Within PBEsol ΔSCF on r²SCAN+rVV10 geometries, a C atom (in C7H12NZr; bonded to 3 H and N; one of 2 alike) of the adsorbed product of the step O-Zr(C5H5)(NMe2)2* → O-ZrH(C5H5)(NMe2)* + MeN=CH2 (earlier: ZrCp(NMe2)3 binds at O-H and loses NMe2 as HNMe2) on hydroxylated α-cristobalite SiO2(101) (single silanols, 4.9 OH/nm²) (surface concentration Γ = 0.61 nm⁻²) (remark: not checked against measurements; the product may have lower forms) is found to have a core-level C 1s binding-energy shift (relative to C bonded to 3 H and N in gaseous ZrCp(NMe2)3) of 0.04 eV.
Within RPBE ΔSCF on r²SCAN+rVV10 geometries, a C atom (in C11H13Hf; bonded to H, 2 C and Hf; one of 10 alike) of reacted HfCp2Me2 (split into C11H13Hf (on O) and CH3 (on Ru)) on O-precovered Ru(0001) (0.25 ML, hcp sites, 2×2) (surface concentration Γ = 0.99 nm⁻²) (remark: not checked against measurements; other products may be lower) is found to have a core-level C 1s binding-energy shift (relative to C bonded to H, 2 C and Hf in gaseous HfCp2Me2, after adding the adsorbate-free surface's work function) of -0.34 eV.
A C atom (in a molecule with no bond to the surface; bonded to H and 2 C; one of 5 alike) of intact adsorbed PhSH on amorphous Al2O3 with 7.2 OH per nm² (coverage 0.90 per nm²) was studied in PBEsol ΔSCF on r²SCAN+rVV10 geometries (remark: not checked against measurements; one small patch, and a learned potential made the glass; the surface is metastable, as it has a lower form), where its core-level C 1s binding-energy shift (relative to C bonded to H and 2 C in gaseous PhSH, 1.39 and 1.40 Å from its heavy neighbours) equals -0.26 eV.
A C atom (bonded to O and 2 C; one of 2 alike) of intact adsorbed acetylacetone (enol) on non-crystalline HfO2 carrying 6.7 OH per nm² of surface (surface concentration Γ = 0.84 nm⁻²) was studied in HSE06 ΔSCF on r²SCAN+rVV10 geometries (remark: not checked against measurements; one small patch, and a learned potential made the glass; less sure, as electrons probably drifted into a level that the hole pulls down), where its core-level C 1s binding-energy shift (relative to C bonded to O and 2 C in gaseous Hacac, 1.25, 1.43 and 1.50 Å from its heavy neighbours) equals -0.49 eV.
Within PBEsol ΔSCF on r²SCAN+rVV10 geometries, a C atom (bonded to H and 2 C, and to 2 Mo of the surface) of intact adsorbed CoCp2 on clean Mo(110) (surface concentration Γ = 0.89 nm⁻²) (remark: not checked against measurements; partly dissociated, with a bond stretched by over 18%) is found to have a core-level C 1s binding-energy shift (relative to C bonded to 4 H in gaseous CH4, after adding the adsorbate-free surface's work function) of -1.83 eV.